[hybrid DFT (HSE06)] MgO (Fm-3m), B on Mg's site next to Na on Mg's site, charge +1, spin 1/2, about C1 symmetry, nucleus: Mg with 6 O at 2.02 to 2.15 Å, 2.02 Å from the atom with the most spin (remark: the isotropic part lacks core polarization): smallest-magnitude principal value of the ²⁵Mg hyperfine tensor = 2.85 MHz, ²⁵Mg HFC principal component Aii (middle in magnitude) = 4.03 MHz, magnesium-25 hyperfine interaction along the principal axis of strongest coupling = 4.10 MHz